DFT results

Within DFT (PBEsol), the (010) facet of MnFeGe in Pmmn (7.5 Å thick film) is found to have a γ_surf of 2.1 J m⁻².
Within DFT (PBEsol), the (110) facet of BaIrIn₂ in Cmcm (4.1 Å thick film) is found to have a γ_surf of 0.8 J m⁻².
Within r2SCAN+rVV10, the (100) facet of CaCu₂GeS₄ in I4̄2m (11.6 Å thick film) is found to have a γ_surf of 0.8 J m⁻².
The (110) facet of VNiGa₂ in P4/mmm (7.7 Å thick film) was studied in MACE-MPA-0 (machine-learned potential), where its γ_surf equals 1.3 J m⁻².
Within r2SCAN+rVV10, the (001) surface of HfCo4Ge6 in I-42m (12.8 Å film) (remark: doubtful: it includes the strain energy of another functional's geometry) is found to have a γ_surf of 1.6 J m⁻².
Within HSE06 hybrid DFT, the (101) facet of Ru₂NiAl₃ in P4/mmm (8.4 Å thick film) (remark: doubtful: it includes the strain energy of another functional's geometry) is found to have a γ_surf of 2.7 J m⁻².
The (010) facet of LaNbO₄ (lanthanum orthoniobate) in P2/c (5.7 Å thick film) was studied in HSE06 hybrid DFT, where its γ_surf equals 1.0 J m⁻².
Within DFT (PBEsol), the (010) facet of InGaAlP₃ in Cc (11.9 Å thick film) is found to have a γ_surf of 0.9 J m⁻².